Computed values

DFT-r2SCAN predicts that LiYbNb2O6F (space group I-4m2) has a sizes of spin moments (with spin-orbit coupling, Yb) of 0.20 μB and a net spin moment (with spin-orbit coupling) of 0.19 μB per formula unit.
DFT-r2SCAN gives tetragonal EuIn$_2$Pb (space group P4/mmm, tetragonal) a sizes of spin moments (with spin-orbit coupling, Eu) of 6.81 μB.
DFT-r2SCAN predicts that orthorhombic HfMgMnSe$_4$ (space group Imma, orthorhombic) has a sizes of spin moments (with spin-orbit coupling, Mn) of 4.39 μB.
DFT-r2SCAN gives tetragonal Al$_2$CoIr (space group P4/mmm, tetragonal) a sizes of spin moments (with spin-orbit coupling, Co) of 1.00 μB.
r²SCAN+U gives cubic K$_4$O$_{12}$PuU$_3$ (space group Im$\bar{3}$m, cubic) a sizes of spin moments (with spin-orbit coupling, U) of 0.86 μB and a sizes of spin moments (with spin-orbit coupling, Pu) of 2.59 μB.
r²SCAN+rVV10 predicts that tetragonal Cs$_4$NpO$_5$ (space group I4, tetragonal) has a sizes of spin moments (with spin-orbit coupling, Np) of 0.89 μB.
r²SCAN+rVV10 predicts that tetragonal MnPo$_5$Zn$_4$ (space group I$\bar{4}$, tetragonal) has a sizes of spin moments (with spin-orbit coupling, Mn) of 4.41 μB.
r²SCAN+rVV10 predicts that monoclinic CrS$_3$Tl$_2$ (space group C2/c, monoclinic) has a sizes of spin moments (with spin-orbit coupling, Cr) of 2.02 μB.